Computed values

compound  system  method  remark  result
low-density a-InGaZnO₄ model with ρ = 4.75 g·cm⁻³  O atom (of a hydroxyl; neighbours Zn at 2.07 Å (which has 5 O), In at 2.09 Å (4 O); H at 0.968 Å; 0.97 Å from the defect) at an O vacancy holding two H (charge +2; as one H on metal and a hydroxyl; the missing O was bonded to 2 In, 1 Ga and 1 Zn; nearest metals Zn at 2.0 Å, Ga at 2.1 Å, In at 2.6 Å, In at 2.7 Å and Ga at 3.3 Å)  LAK on r²SCAN geometries  such values missed their lab check; a learned potential made the glass  quadrupole coupling C_Q of ¹⁷O 7.44 MHz; field-gradient asymmetry η 0.71
amorphous 3:1:2 indium-gallium-zinc oxide  O atom (bonded to 3 In and 1 Zn; 3.17 Å from the defect) at an O vacancy holding one H (charge -1; as H on metal; the missing O was bonded to 3 In; nearest metals In at 1.5 Å, In at 2.2 Å, Ga at 2.5 Å, In at 2.7 Å and In at 3.5 Å)  HSE06 on r²SCAN geometries  such values missed their lab check; a learned potential made the glass; it may ionize in a larger cell; metals trap two of the electrons, and in HSE06 such forms are almost never as stable as charge +1; includes a lasting rearrangement of the glass  quadrupole coupling C_Q of ¹⁷O -1.99 MHz
m-HfO₂ (1̄11) slab in vacuum (P21/c, 3 cation layers)  double-sided H₂O adsorption, 4 per side per 44 Å² cell  r²SCAN+rVV10  not checked against measurements; some molecules are loosely bound and turn easily; sensitive to the arrangement of H  mean bond length of O bound to 3 cations (at the face with the lower vacuum level) 2.11 Å; mean Bader charge of O bound to 3 cations (at the face with the lower vacuum level) -1.31 e; mean bond length of O bound to 4 cations (at the face with the lower vacuum level) 2.18 Å; mean Bader charge of O bound to 4 cations (at the face with the lower vacuum level) -1.35 e; mean bond length of OH bound to 1 cation (at the face with the lower vacuum level) 2.15 Å; mean Bader charge of OH bound to 1 cation (at the face with the lower vacuum level) -0.68 e
O vacancy in the vicinity of the a-In₃GaZn₂O₈/a-Al₂O₃ interface  6.7 Å into the a-In₃GaZn₂O₈ from interface 2  TASK  one site in one model; shallow levels aren't counted; the defect moves or rebonds away from this site; a lower structure may be missing  stable charge with the Fermi level at the VBM of amorphous In3GaZn2O8 2 e; stable charge with the Fermi level at the CBM of amorphous In3GaZn2O8 0.00 e